Simulation summary

compound; space group; case; functional; remark; result
clean (110) surface of RuAl; -; "surface Ru atom (bonded to H, 6 Al and 4 Ru, and to C of the adsorbate; 0.1 Å above the adsorbate-free surface's top heavy atom) beside reacted SiHMe3 (split into C2H6Si (on Ru), H (on Ru) and CH3 (on Ru)), surface concentration Γ = 1.00 nm⁻²"; r2SCAN+rVV10; other products may be lower; "bond length Ru-H 1.85 Å; shortest bond length Ru-Al 2.57 Å; longest bond length Ru-Al 2.68 Å; shortest bond length Ru-Ru 2.82 Å; longest bond length Ru-Ru 3.07 Å; bond length Ru-C (to the adsorbate) 2.35 Å"
BAs; F-43m; coherent twin boundary on (111), a rotation twin, under 2% compressive biaxial strain in the plane; r²SCAN; not checked against measurements; fault energy -7.5 mJ/m²
D0a AlCu3; -; a < b setting; TASK; not checked against measurements; "ballistic conductance per area (across the (001) plane) 0.928 ×10¹⁵ S/m²; ballistic conductance per area (across the (100) plane) 1.05 ×10¹⁵ S/m²; ballistic conductance per area (across the (010) plane) 0.931 ×10¹⁵ S/m²; ballistic conductance per area (across the (110) plane) 0.989 ×10¹⁵ S/m²; ballistic conductance per area (across the (101) plane) 1.01 ×10¹⁵ S/m²; ballistic conductance per area (across the (011) plane) 0.948 ×10¹⁵ S/m²"
reaction ScCl* + H* → Sc* + HCl* on Sc/Si-terminated ScSi(010) (axes c < a < b); -; -; RPBE//rev-vdW-DF2; "the program warned about an electronic state; freeing the products takes more than this barrier; probably too high; only an estimate, as no saddle converged; a reactant or product has no intact minimum"; activation barrier from the separately adsorbed reactants 2.93 eV
bare GaP(110); -; reaction N (adatom) + P (top layer) → N (top layer) + P (adatom) (an adatom's exchange into the top layer), periodic surface cell, 1.25 nm²; rev-vdW-DF2//r2SCAN+rVV10; not checked against measurements; "reaction energy 0.58 eV; reaction energy (to the product, at the best site found) -0.19 eV"
baddeleyite-type hafnium oxide; -; N_i center, total magnetic moment 1 μB for q = 0 and 0 μB for q = -1; HISS; such values missed their lab check; "vertical emission energy if radiative (electron capture at charge 0) 1.46 eV; vertical photoionization energy (electron release from charge -1) 5.09 eV"
amorphous In-Ga oxide (In:Ga = 3:1); -; O atom (bonded to 4 In at 2.10 to 2.21 Å), defect-free, quenched sample 2; r2SCAN with semicore states; "such values missed their lab check; a learned potential made the glass"; quadrupole coupling C_Q of ¹⁷O 1.47 MHz
dissociative electron ionisation of an isolated GeHF2Cl molecule giving neutral GeHF2, Cl⁺ and 2 outgoing electrons; -; -; ωB97M-V//ωB97X-D3(BJ); not checked against measurements; thermochemical threshold energy at 0 K 17.07 eV